Simulation summary

NiCuAl2 (Fm-3m) / DFT (LDA) / density of states within about 0.2 eV of the Fermi level 0.221 states/eV per atom / mean Fermi velocity 10.45 10⁵ m/s
NbTaRu2N4 (P3m1) / DFT-PBEsol / density of states within about 0.2 eV of the Fermi level 0.535 states/eV per atom
TcRbF6 (Fm-3m) / BEEF-vdW (remark: doubtful: the average over energy may be far from the value at the Fermi level itself, and can even change the other way) / density of states within about 0.2 eV of the Fermi level 2.074 states/eV per atom
HgPb2Sn2Te5 (Imm2) / TM / density of states within about 0.2 eV of the Fermi level 0.249 states/eV per atom
AuCoBa2N (P4/mmm), at 1.5 gigapascals / DFT-r2SCAN / density of states within about 0.2 eV of the Fermi level 0.434 states/eV per atom
PtMo3Nb4 (Pmmm) / DFT-PBEsol / density of states within about 0.2 eV of the Fermi level 0.721 states/eV per atom
NbTaCSe2 (P3m1) / r2SCAN+D3(BJ) / density of states within about 0.2 eV of the Fermi level 0.194 states/eV per atom
InPtPdTi (F-43m) / r2SCAN+D3(BJ)-ATM+SOC / density of states within about 0.2 eV of the Fermi level 0.741 states/eV per atom / mean Fermi velocity 3.253 10⁵ m/s
GaAu3Ca2 (Pmm2), with the lattice vectors of Ba2Au3Ga / MS0 (remark: doubtful) / density of states within about 0.2 eV of the Fermi level 0.501 states/eV per atom
Nb3W4 (I4/mmm) / DFT-PBEsol / density of states within about 0.2 eV of the Fermi level 0.483 states/eV per atom / shear modulus (Hill average) 103.7 GPa / Young's modulus (Hill average) 274.7 GPa / elastic constant C11 440.9 GPa / elastic constant C12 168.0 GPa / elastic constant C13 172.3 GPa
Au4Pd2La (I4/mmm), with the lattice vectors of SrPd2Au4 / HSE12 / density of states within about 0.2 eV of the Fermi level 0.325 states/eV per atom
SnSe (P3m1), with the lattice vectors of GeSe / rSCAN / density of states within about 0.2 eV of the Fermi level 0.111 states/eV per atom
CuMgSrSi2 (I-4m2) / SG4 / density of states within about 0.2 eV of the Fermi level 0.234 states/eV per atom
InPd (P6/mmm) / DFT-r2SCAN / density of states within about 0.2 eV of the Fermi level 0.414 states/eV per atom / Drude plasma energy (mean over directions) 5.668 eV / Drude plasma energy (in the basal plane) 3.562 eV / Drude plasma energy (along c) 8.426 eV / resistivity times mean free path, ρλ (mean over directions) 13.70 10⁻¹⁶ Ω m² / resistivity times mean free path, ρλ (in the basal plane) 26.83 10⁻¹⁶ Ω m²
Ni5Pt (P-6m2), (0001) in-plane biaxial strain of +0.75% / DFT-PBEsol / density of states within about 0.2 eV of the Fermi level 1.996 states/eV per atom / spin polarisation near the Fermi level -81.50 % / largest spin moment on one atom 0.736 μB / energy relative to the unstrained cell 1.408 meV/atom / mean in-plane stress, positive in tension 2.897 GPa
NiSi2 (Fm-3m) / WC / density of states within about 0.2 eV of the Fermi level 0.294 states/eV per atom / mean Fermi velocity 6.608 10⁵ m/s